Relaxed structures from a DFT study of Si on Ga's site at the P core of the 90° Shockley partial in GaP (F-43m)

They can include metastable forms and reference structures, such as a clean host or a free molecule. Learned potentials proposed many of the starting structures, and made any amorphous part.

The defect in the dipole's cell (Ga287P288Si, charge +1), relaxed in r2SCAN:
576
Lattice="18.8726 -18.9398 0.0166 21.1277 18.9398 -0.0294 0 0 15.4207" pbc="T T T"
Ga 21.85 -15.378 0.011
P 15.078 -13.005 0.011
P 21.75 -13.015 0.007
Ga 17.314 -12.214 0.01
P 10.559 -9.861 0.019
P 17.279 -9.851 0.008
Ga 19.511 -9.068 0.006
P 19.546 -6.705 0.006
P 26.153 -6.724 0.003
Ga 28.367 -5.98 0.022
Ga 8.265 -5.875 0.015
Ga 21.773 -5.916 0.004
P 28.419 -3.608 0.018
P 8.175 -3.516 0.012
P 21.896 -3.549 0.002
Ga 3.655 -2.754 0.011
Ga 17.499 -2.754 0.001
Ga 24.123 -2.759 -0.003
P 17.838 -0.405 0.002
Ga 1.047 0.401 0.012
Ga 7.591 0.39 0.048
P 34.1 2.732 0.012
P 20.338 2.762 -0.002
P 13.815 2.885 -0.008
Ga 16.006 3.606 0.001
Ga 22.574 3.565 -0.003
Ga 36.33 3.579 -0.012
P 29.441 5.839 0.023
P 16.074 5.95 0.007
P 22.683 5.925 -0.001
Ga 18.278 6.722 -0.001
Ga 24.92 6.708 0.005
Ga 31.68 6.688 0.001
P 11.668 9.046 -0.01
P 18.295 9.077 0.002
P 24.956 9.072 -0.001
Ga 13.876 9.804 0.027
Ga 20.504 9.869 -0.006
Ga 27.192 9.864 0.009
P 20.462 12.23 -0.011
P 27.165 12.232 -0.007
Ga 16.044 12.945 -0.01
Ga 22.678 13.021 -0.014
P 22.563 15.382 -0.025
P 3.292 -0.401 0.065
Ga 29.41 3.447 0.108
P 13.85 12.155 0.069
Ga 30.633 -2.928 0.196
Ga 13.391 0.586 0.232
P 31.234 -0.602 0.668
Ga 11.165 0.582 1.293
P 33.293 -0.58 1.617
P 11.774 -3.427 1.788
P 10.555 2.828 1.824
P 16.329 -16.165 1.935
Ga 18.55 -15.366 1.938
P 18.431 -13.009 1.935
P 25.042 -12.984 1.913
Ga 13.921 -12.243 1.94
Ga 20.651 -12.224 1.934
P 13.912 -9.861 1.933
P 20.614 -9.863 1.931
P 27.218 -9.863 1.916
Ga 16.159 -9.064 1.938
Ga 22.828 -9.072 1.931
Ga 29.438 -9.148 1.929
P 29.427 -6.808 1.936
P 16.198 -6.693 1.941
P 22.856 -6.713 1.93
P 9.451 -6.631 1.937
Ga 18.445 -5.912 1.936
Ga 25.07 -5.944 1.929
Ga 11.712 -5.812 1.873
P 25.162 -3.579 1.926
P 4.822 -3.53 1.946
P 18.573 -3.547 1.94
Ga 33.736 -2.908 1.919
Ga 27.372 -2.832 1.944
Ga 14.127 -2.696 1.904
Ga 20.819 -2.748 1.928
P 27.695 -0.468 1.877
P 21.146 -0.393 1.91
Ga 23.404 0.409 1.868
Ga 37.744 0.417 1.883
P 4.072 2.762 1.92
P 17.045 2.76 1.928
P 23.698 2.761 1.914
Ga 25.972 3.53 1.929
Ga 32.851 3.452 1.936
Ga 6.244 3.608 1.889
Ga 19.256 3.558 1.929
Ga 12.718 3.667 1.899
P 32.797 5.847 1.921
P 19.361 5.919 1.928
P 26.055 5.899 1.926
P 12.764 5.995 1.925
Ga 8.369 6.735 1.874
Ga 14.979 6.713 1.934
Ga 21.578 6.718 1.928
P 14.985 9.058 1.95
P 21.612 9.081 1.925
P 28.339 9.057 1.933
Ga 17.185 9.846 1.93
Ga 23.838 9.875 1.925
P 17.145 12.204 1.927
P 23.81 12.24 1.918
Ga 19.344 13.004 1.917
Ga 26.041 13.045 1.922
P 19.227 15.365 1.901
Ga 21.423 16.17 1.9
P 21.094 18.531 1.898
Ga 9.441 -9.025 1.95
Ga 31.618 -6.052 2.032
Ga 7.057 -2.684 1.978
P 14.641 -0.382 1.978
Ga 4.445 0.406 1.977
Ga 16.838 0.396 1.954
Ga 28.313 6.664 1.961
P 6.731 -0.33 2.098
P 30.503 2.653 2.075
P 31.573 -3.699 2.159
Ga 29.836 0.382 2.355
P 11.318 -0.349 3.522
Ga 34.304 0.406 3.723
Ga 26.116 -9.118 3.848
P 12.816 -6.629 3.834
Ga 10.758 -2.642 3.768
P 24.395 -0.409 3.826
P 36.588 -0.411 3.751
Ga 1.066 0.405 3.835
Ga 26.598 0.386 3.76
P 34.055 2.749 3.84
P 13.745 2.764 3.814
P 7.283 2.886 3.837
Ga 22.589 3.561 3.847
Ga 36.309 3.563 3.825
Ga 9.48 3.653 3.769
P 22.697 5.927 3.85
P 9.468 5.993 3.795
Ga 11.672 6.74 3.85
P 24.977 9.091 3.849
P 20.454 12.219 3.844
P 27.22 12.287 3.844
Ga 22.668 13.012 3.842
P 22.547 15.372 3.83
Ga 18.118 16.172 3.819
P 19.651 -16.174 3.864
Ga 21.859 -15.378 3.867
P 15.072 -13.017 3.862
P 21.747 -13.021 3.861
Ga 17.31 -12.224 3.861
Ga 23.952 -12.232 3.855
P 10.561 -9.862 3.873
P 17.281 -9.861 3.86
P 23.909 -9.878 3.856
Ga 19.512 -9.075 3.859
Ga 12.796 -9.019 3.854
P 26.115 -6.776 3.856
P 19.549 -6.712 3.858
Ga 28.333 -6.097 3.864
Ga 15.084 -5.87 3.866
Ga 21.772 -5.917 3.856
Ga 8.338 -5.769 3.871
P 28.328 -3.773 3.854
P 21.893 -3.555 3.853
P 34.829 -3.609 3.864
P 15.182 -3.501 3.875
P 8.357 -3.358 3.874
Ga 3.632 -2.765 3.862
Ga 24.115 -2.768 3.85
Ga 17.474 -2.737 3.866
P 3.292 -0.406 3.859
P 17.834 -0.39 3.916
Ga 13.53 0.386 3.888
Ga 20.087 0.405 3.871
P 27.075 2.715 3.875
P 20.351 2.763 3.853
Ga 15.952 3.543 3.85
P 16.046 5.905 3.86
P 29.43 5.857 3.918
Ga 18.256 6.695 3.854
Ga 24.935 6.718 3.852
Ga 31.68 6.686 3.858
P 11.664 9.078 3.857
P 18.283 9.055 3.854
Ga 13.881 9.805 3.881
Ga 20.493 9.856 3.852
Ga 27.219 9.899 3.855
P 13.862 12.147 3.917
Ga 16.042 12.967 3.858
Ga 29.396 3.472 3.991
Ga 30.439 -2.921 4.101
Ga 7.726 0.578 4.098
P 29.885 -0.613 4.629
Ga 9.947 0.574 5.163
P 27.816 -0.605 5.517
P 33.419 -0.462 5.685
Ga 37.728 0.407 5.697
P 10.522 2.82 5.68
Ga 12.724 3.573 5.749
Ga 8.373 6.728 5.738
P 21.111 18.541 5.729
P 16.304 -16.173 5.783
Ga 18.534 -15.377 5.789
P 18.423 -13.017 5.791
P 25.04 -12.983 5.795
Ga 13.953 -12.206 5.789
Ga 20.645 -12.231 5.79
P 20.608 -9.869 5.789
P 27.22 -9.865 5.776
P 13.929 -9.836 5.778
Ga 16.172 -9.055 5.786
Ga 22.822 -9.08 5.782
Ga 29.434 -9.125 5.803
Ga 9.441 -9.024 5.8
P 29.428 -6.785 5.811
P 16.21 -6.692 5.781
P 22.846 -6.722 5.785
P 9.45 -6.632 5.797
Ga 25.061 -5.965 5.784
Ga 18.454 -5.912 5.785
Ga 11.709 -5.814 5.78
P 4.798 -3.557 5.783
P 18.585 -3.551 5.782
P 25.135 -3.609 5.784
P 11.761 -3.424 5.778
Ga 27.341 -2.913 5.762
Ga 20.829 -2.752 5.783
Ga 33.729 -2.83 5.783
Ga 7.018 -2.698 5.782
Ga 14.085 -2.675 5.824
P 21.164 -0.399 5.792
Ga 4.287 0.396 5.819
Ga 16.686 0.404 5.836
Ga 23.392 0.418 5.775
P 4.066 2.765 5.782
P 17.026 2.758 5.783
P 23.684 2.77 5.782
Ga 19.251 3.548 5.777
Ga 6.246 3.608 5.787
Ga 25.944 3.554 5.778
Ga 32.921 3.555 5.805
P 12.752 5.93 5.763
P 19.357 5.914 5.781
P 26.046 5.918 5.787
P 32.846 5.917 5.781
Ga 14.961 6.693 5.787
Ga 21.578 6.709 5.777
Ga 28.296 6.702 5.819
P 14.976 9.045 5.804
P 21.61 9.073 5.777
P 28.332 9.082 5.793
Ga 17.182 9.831 5.78
Ga 23.836 9.863 5.776
P 17.149 12.186 5.775
P 23.801 12.227 5.769
Ga 19.342 13.008 5.769
Ga 26.03 13.024 5.767
P 19.226 15.373 5.752
Ga 21.424 16.177 5.755
Ga 31.632 -6.048 5.861
P 31.604 -3.703 5.943
P 6.476 -0.384 5.856
P 14.391 -0.324 5.943
P 30.688 2.706 5.926
Ga 31.285 0.415 6.215
P 9.793 -0.374 7.372
Ga 10.402 -2.666 7.616
P 24.562 -0.408 7.641
Ga 26.865 0.391 7.595
Ga 34.539 0.383 7.561
Ga 9.496 3.623 7.624
P 19.641 -16.176 7.719
Ga 21.849 -15.378 7.721
P 15.076 -13.007 7.719
P 21.75 -13.016 7.718
Ga 17.312 -12.216 7.72
Ga 23.948 -12.193 7.711
P 10.561 -9.852 7.73
P 17.28 -9.852 7.718
P 23.921 -9.841 7.711
Ga 19.512 -9.068 7.717
Ga 26.137 -9.077 7.703
Ga 12.805 -9.043 7.709
P 12.844 -6.668 7.688
P 19.548 -6.704 7.717
P 26.158 -6.72 7.713
Ga 28.372 -5.969 7.731
Ga 8.265 -5.875 7.726
Ga 15.104 -5.896 7.711
Ga 21.775 -5.915 7.714
P 28.437 -3.597 7.726
P 34.831 -3.646 7.695
P 8.174 -3.516 7.723
P 15.231 -3.537 7.707
P 21.901 -3.548 7.713
Ga 3.652 -2.755 7.722
Ga 17.5 -2.753 7.712
Ga 24.13 -2.756 7.706
P 17.841 -0.404 7.713
P 36.736 -0.419 7.655
Ga 1.042 0.399 7.726
Ga 20.071 0.406 7.7
P 27.116 2.736 7.681
P 34.083 2.721 7.709
P 7.334 2.774 7.693
P 20.339 2.762 7.709
P 13.815 2.885 7.702
Ga 16.005 3.607 7.71
Ga 22.577 3.565 7.707
Ga 36.313 3.573 7.695
P 22.684 5.924 7.71
P 29.435 5.867 7.744
P 9.463 5.966 7.66
P 16.074 5.951 7.715
Ga 11.673 6.707 7.689
Ga 18.277 6.724 7.709
Ga 24.922 6.707 7.714
Ga 31.679 6.7 7.708
P 11.667 9.048 7.701
P 18.293 9.079 7.712
P 24.956 9.072 7.71
Ga 13.875 9.807 7.734
Ga 20.503 9.87 7.704
Ga 27.193 9.863 7.722
P 20.46 12.232 7.699
P 27.165 12.232 7.705
Ga 16.046 12.943 7.7
Ga 22.676 13.022 7.697
P 22.56 15.383 7.686
Ga 18.122 16.152 7.684
P 3.289 -0.401 7.777
Ga 7.59 0.389 7.758
Ga 29.412 3.483 7.793
P 13.85 12.158 7.774
Ga 30.654 -2.899 7.926
Ga 13.39 0.586 7.942
P 31.265 -0.605 8.444
Ga 11.165 0.582 9.003
P 33.327 -0.601 9.335
P 11.773 -3.427 9.498
P 10.555 2.828 9.534
P 16.326 -16.166 9.641
Ga 18.548 -15.367 9.647
P 18.43 -13.01 9.645
P 25.042 -12.983 9.623
Ga 13.922 -12.242 9.647
Ga 20.651 -12.223 9.644
P 13.913 -9.86 9.643
P 20.615 -9.863 9.642
P 27.218 -9.862 9.626
Ga 16.16 -9.063 9.647
Ga 22.829 -9.07 9.642
Ga 29.438 -9.145 9.64
P 29.429 -6.805 9.647
P 22.859 -6.711 9.641
P 9.451 -6.63 9.649
Ga 18.446 -5.911 9.646
Ga 25.074 -5.94 9.638
Ga 11.712 -5.812 9.584
P 25.17 -3.575 9.636
P 18.576 -3.546 9.65
Ga 33.752 -2.923 9.633
Ga 27.382 -2.826 9.646
Ga 14.126 -2.696 9.614
Ga 20.822 -2.746 9.637
P 27.726 -0.463 9.603
P 21.157 -0.393 9.621
Ga 23.421 0.407 9.576
Ga 37.739 0.415 9.606
P 4.072 2.762 9.63
P 17.044 2.761 9.638
P 23.701 2.76 9.625
Ga 25.975 3.527 9.63
Ga 32.851 3.455 9.634
Ga 6.244 3.608 9.599
Ga 19.256 3.559 9.639
Ga 12.717 3.667 9.608
P 32.798 5.849 9.626
P 19.36 5.92 9.637
P 26.056 5.897 9.638
P 12.764 5.995 9.635
Ga 8.369 6.736 9.584
Ga 14.979 6.712 9.643
Ga 21.578 6.719 9.637
P 21.612 9.082 9.634
Ga 17.185 9.846 9.642
Ga 23.838 9.875 9.635
P 17.144 12.204 9.641
P 23.809 12.241 9.628
Ga 19.343 13.004 9.629
Ga 26.04 13.045 9.633
P 19.226 15.365 9.616
Ga 21.422 16.17 9.614
P 21.091 18.531 9.619
Ga 9.441 -9.025 9.663
P 16.199 -6.692 9.651
Ga 31.625 -6.066 9.744
P 4.821 -3.53 9.657
Ga 7.056 -2.684 9.689
P 14.64 -0.381 9.688
Ga 4.444 0.406 9.688
Ga 16.837 0.397 9.663
Ga 28.311 6.669 9.678
P 14.985 9.057 9.657
P 28.338 9.06 9.652
P 6.73 -0.33 9.809
P 30.504 2.661 9.773
P 31.591 -3.72 9.872
Ga 29.879 0.383 10.062
P 11.318 -0.35 11.232
Ga 34.274 0.406 11.39
P 12.815 -6.632 11.544
Ga 10.758 -2.642 11.479
P 24.409 -0.41 11.541
P 36.566 -0.411 11.479
Ga 1.068 0.405 11.549
Ga 26.616 0.384 11.478
P 34.061 2.749 11.537
P 13.745 2.764 11.524
P 7.283 2.886 11.547
Ga 36.317 3.563 11.531
Ga 9.48 3.652 11.479
P 9.467 5.992 11.505
P 22.548 15.371 11.542
Ga 18.12 16.173 11.536
P 19.652 -16.173 11.573
Ga 21.86 -15.377 11.577
P 15.072 -13.019 11.57
P 21.748 -13.02 11.571
Ga 17.31 -12.224 11.571
Ga 23.953 -12.23 11.565
P 10.56 -9.868 11.585
P 17.28 -9.861 11.57
P 23.911 -9.875 11.567
Ga 19.512 -9.074 11.569
Ga 26.119 -9.114 11.558
Ga 12.796 -9.023 11.564
P 26.12 -6.769 11.566
P 19.55 -6.712 11.568
Ga 28.339 -6.088 11.574
Ga 15.083 -5.871 11.576
Ga 21.774 -5.917 11.566
Ga 8.338 -5.769 11.582
P 28.332 -3.755 11.567
P 21.895 -3.555 11.563
P 34.831 -3.609 11.585
P 15.182 -3.502 11.584
P 8.357 -3.358 11.584
Ga 3.632 -2.764 11.574
Ga 24.118 -2.768 11.559
Ga 17.473 -2.737 11.575
P 3.293 -0.406 11.572
P 17.834 -0.389 11.624
Ga 13.53 0.386 11.598
Ga 20.087 0.405 11.577
P 27.072 2.713 11.59
P 20.351 2.763 11.562
Ga 15.952 3.543 11.56
Ga 22.589 3.562 11.555
P 29.435 5.842 11.64
P 16.046 5.905 11.569
P 22.695 5.927 11.559
Ga 11.672 6.738 11.56
Ga 18.255 6.695 11.564
Ga 24.933 6.718 11.561
Ga 31.683 6.678 11.565
P 11.664 9.076 11.566
P 18.283 9.055 11.565
P 24.976 9.091 11.559
Ga 13.885 9.792 11.592
Ga 20.493 9.856 11.562
Ga 27.217 9.901 11.569
P 13.868 12.132 11.628
P 20.454 12.218 11.556
P 27.22 12.289 11.556
Ga 16.044 12.962 11.576
Ga 22.668 13.012 11.553
Ga 29.387 3.452 11.677
Ga 30.46 -2.951 11.808
Ga 7.727 0.578 11.808
P 29.901 -0.609 12.403
Ga 9.947 0.574 12.873
P 27.821 -0.589 13.267
P 33.352 -0.428 13.393
Ga 37.725 0.41 13.406
P 10.522 2.82 13.39
Ga 8.373 6.726 13.448
P 21.108 18.542 13.441
P 16.308 -16.17 13.492
Ga 18.538 -15.375 13.498
P 18.423 -13.016 13.501
P 25.04 -12.983 13.506
Ga 13.95 -12.217 13.499
Ga 20.646 -12.23 13.5
P 20.609 -9.868 13.499
P 27.219 -9.866 13.486
P 13.924 -9.845 13.488
Ga 16.169 -9.06 13.496
Ga 22.823 -9.078 13.492
Ga 29.433 -9.131 13.512
Ga 9.441 -9.029 13.51
P 29.426 -6.789 13.521
P 16.208 -6.696 13.491
P 22.847 -6.721 13.495
P 9.45 -6.636 13.508
Ga 25.062 -5.963 13.494
Ga 18.452 -5.914 13.494
Ga 11.708 -5.816 13.49
P 4.799 -3.556 13.494
P 18.583 -3.553 13.491
P 25.135 -3.605 13.494
P 11.761 -3.426 13.488
Ga 27.342 -2.908 13.478
Ga 20.827 -2.753 13.492
Ga 33.711 -2.848 13.499
Ga 7.019 -2.698 13.493
Ga 14.084 -2.676 13.533
P 21.158 -0.4 13.498
Ga 4.29 0.397 13.529
Ga 16.685 0.404 13.544
Ga 23.384 0.419 13.478
P 4.066 2.765 13.492
P 17.025 2.758 13.493
P 23.682 2.77 13.492
Ga 19.25 3.547 13.487
Ga 32.958 3.531 13.516
Ga 6.247 3.608 13.497
Ga 12.724 3.572 13.459
Ga 25.94 3.558 13.49
P 12.752 5.929 13.473
P 19.356 5.913 13.491
P 26.043 5.919 13.497
P 32.837 5.894 13.491
Ga 14.962 6.689 13.499
Ga 21.577 6.708 13.487
Ga 28.295 6.695 13.532
P 14.978 9.041 13.518
P 21.61 9.072 13.487
P 28.332 9.075 13.504
Ga 17.183 9.828 13.493
Ga 23.835 9.863 13.486
P 17.151 12.185 13.49
P 23.802 12.226 13.479
Ga 19.345 13.007 13.481
Ga 26.03 13.026 13.478
P 19.228 15.373 13.465
Ga 21.427 16.178 13.467
Ga 31.635 -6.079 13.57
P 6.478 -0.384 13.566
P 31.6 -3.733 13.654
P 14.39 -0.325 13.653
P 30.728 2.611 13.653
Si 31.28 0.372 13.922
P 9.794 -0.374 15.082
Ga 10.402 -2.666 15.326
P 24.535 -0.408 15.349
Ga 26.82 0.396 15.325
Ga 34.522 0.398 15.285
Ga 9.496 3.623 15.334
P 19.642 -16.175 15.429
Ga 23.947 -12.193 15.421
P 23.92 -9.842 15.422
Ga 26.136 -9.081 15.413
Ga 12.803 -9.048 15.42
P 12.842 -6.672 15.398
Ga 15.102 -5.898 15.421
P 34.825 -3.635 15.409
P 15.23 -3.539 15.417
P 36.717 -0.417 15.355
Ga 20.066 0.406 15.407
P 27.106 2.734 15.393
P 7.334 2.774 15.403
P 9.463 5.965 15.37
Ga 11.674 6.705 15.399
Ga 18.121 16.153 15.394
